Simulation summary

Formula & Case & Theory & Remark & Result \\
\hline
O dangling bond (backed by one Si) near the interface of SiO$_2$ on Si$_{0.75}$Ge$_{0.25}$(110) strained to Si & 5.7 Å into the amorphous SiO2 from interface 1, total charge 0, reaction: O-H → bare O + H on a nearby anion & r²SCAN + transition-state theory with a kT/h prefactor & one path at one site in one model; not checked against measurements & log10 of the ZPE-corrected forward rate constant in s⁻¹ at 125 °C -17.8; log10 of the ZPE-corrected forward rate constant in s⁻¹ at 400 °C -5.0 \\
an O vacancy near the interface of GeO2 on Ge(001) & 1.9 Å into the amorphous GeO2 from interface 1, total charge 0, reaction: Ge-Ge + H2O → Ge-OH + H-Ge & RPBE + transition-state theory with a kT/h prefactor & one path at one site in one model; may include a change elsewhere in the stack; not checked against measurements & log10 of the ZPE-corrected forward rate constant in s⁻¹ at 125 °C -6.1; log10 of the ZPE-corrected forward rate constant in s⁻¹ at 400 °C 1.9 \\
regular Hf-O bond near the o-HfO$_2$(100)/a-SiO$_2$ interface & 0.6 Å into the orthorhombic HfO2 from interface 1, total charge 0, reaction: Hf-O + HF → Hf-F + H-O & RPBE + transition-state theory with a kT/h prefactor & one path at one site in one model; not checked against measurements & log10 of the ZPE-corrected forward rate constant in s⁻¹ at 125 °C 5.3; log10 of the ZPE-corrected forward rate constant in s⁻¹ at 400 °C 8.7; log10 of the backward rate constant in s⁻¹, including ZPE correction, at 125 °C 9.4; log10 of the backward rate constant in s⁻¹, including ZPE correction, at 400 °C 11.1 \\
a Ge dangling bond (backed by two Si and one Ge) near the interface of SiO2 on relaxed Si0.5Ge0.5(001) & 0.5 Å into the Si0.5Ge0.5 from interface 2, total charge 0, reaction: Ge-H → bare Ge + H on a nearby anion & HISS + transition-state theory with a kT/h prefactor & one path at one site in one model; the same calculation in HSE06 missed its lab check & log10 of the ZPE-corrected forward rate constant in s⁻¹ at 125 °C -13.4; log10 of the ZPE-corrected forward rate constant in s⁻¹ at 400 °C -2.4 \\
an O vacancy near the interface of amorphous Al2O3 on monolayer MoS2 & 2.6 Å into the amorphous Al2O3 from interface 2, total charge +1, reaction: H in the O vacancy → the vacancy + H on a nearby anion & HISS + transition-state theory with a kT/h prefactor & one path at one site in one model; not checked against measurements & log10 of the ZPE-corrected forward rate constant in s⁻¹ at 125 °C -14.8; log10 of the ZPE-corrected forward rate constant in s⁻¹ at 400 °C -3.2; log10 of the backward rate constant in s⁻¹, including ZPE correction, at 125 °C 5.3; log10 of the backward rate constant in s⁻¹, including ZPE correction, at 400 °C 8.6 \\
a Si dangling bond (backed by two Si and one Ge) near the interface of HfO2/SiO2 on Si0.75Ge0.25(001) strained to Si & 0.4 Å into the Si0.75Ge0.25 from interface 1, the upper (001) face of Si0.75Ge0.25 against SiO2, total charge 0, reaction: Si• + HCl → Si-Cl + H & HSE06 + transition-state theory with a kT/h prefactor & one path at one site in one model; the released atom ends up bonded, not free; an end point may not be fully relaxed; not checked against measurements & log10 of the ZPE-corrected forward rate constant in s⁻¹ at 125 °C -2.0; log10 of the ZPE-corrected forward rate constant in s⁻¹ at 400 °C 4.3 \\
V_O near the Si$_4$O$_5$N$_2$/Si(001) interface & 1.3 Å into the Si from interface 2, total charge 0, reaction: Si-Si + H2 → Si-H + H-Si & HSE06 + transition-state theory with a kT/h prefactor & one path at one site in one model; not checked against measurements & log10 of the ZPE-corrected forward rate constant in s⁻¹ at 125 °C 0.3; log10 of the ZPE-corrected forward rate constant in s⁻¹ at 400 °C 5.7; log10 of the backward rate constant in s⁻¹, including ZPE correction, at 125 °C -4.7; log10 of the backward rate constant in s⁻¹, including ZPE correction, at 400 °C 2.7 \\
N vacancy near the interface of Si$_3$N$_4$ on the polar faces of Al$_{0.25}$Ga$_{0.75}$N & 1.5 Å into the amorphous Si3N4 from interface 1, the metal face, (0001), of Al0.25Ga0.75N against Si3N4, total charge +1, reaction: the N vacancy + H2 → 2 H on its cations & HSE06 + transition-state theory with a kT/h prefactor & one path at one site in one model; the bonds that change differ from those named; not checked against measurements & log10 of the ZPE-corrected forward rate constant in s⁻¹ at 125 °C 5.3; log10 of the ZPE-corrected forward rate constant in s⁻¹ at 400 °C 8.7; log10 of the backward rate constant in s⁻¹, including ZPE correction, at 125 °C 1.2; log10 of the backward rate constant in s⁻¹, including ZPE correction, at 400 °C 6.2 \\
non-defective N atom near the Si$_3$N$_4$/Si(001) interface & 2.3 Å into the amorphous Si3N4 from interface 2, total charge +1, reaction: H in a bond of the channel → H on the interface's N & r²SCAN + transition-state theory with a kT/h prefactor & one path at one site in one model; not checked against measurements & log10 of the ZPE-corrected forward rate constant in s⁻¹ at 125 °C -13.3; log10 of the ZPE-corrected forward rate constant in s⁻¹ at 400 °C -2.4; log10 of the backward rate constant in s⁻¹, including ZPE correction, at 125 °C -8.0; log10 of the backward rate constant in s⁻¹, including ZPE correction, at 400 °C 0.8 \\
an O vacancy near the interface of Al2O3 on In0.5Ga0.5As(110) & 2.3 Å into the amorphous Al2O3 from interface 1, the upper (110) face of In0.5Ga0.5As against Al2O3, total charge +1, reaction: H in the O vacancy → the vacancy + H on a nearby anion & HSE06 + transition-state theory with a kT/h prefactor & one path at one site in one model; not checked against measurements & log10 of the ZPE-corrected forward rate constant in s⁻¹ at 125 °C -12.9; log10 of the ZPE-corrected forward rate constant in s⁻¹ at 400 °C -2.1; log10 of the backward rate constant in s⁻¹, including ZPE correction, at 125 °C 2.1; log10 of the backward rate constant in s⁻¹, including ZPE correction, at 400 °C 6.8 \\